Simulation summary

We ran GFN1-xTB (tight binding) on neutral antisite Se on the S sublattice (site 1 of 3) in NbWS$_{3}$Se in No. 156 (24-atom cell) and found that its density of states within about 0.4 eV of the Fermi level is 0.541 states/eV per atom.